Simulation summary

crystal	system	functional	nearest-neighbour distance from the molecule's Al to surface Ru [Å]	nearest-neighbour distance from the molecule's C to surface Ru [Å]	adsorption-induced elongation of the molecule's longest-stretched Al-C bond [%]	net Bader charge of the adsorbed molecule [e]
bare Ru(0001) surface	triisobutylaluminium adsorbed, A = 1.57 nm² per cell	r2SCAN+rVV10	2.56	2.25	16	0.37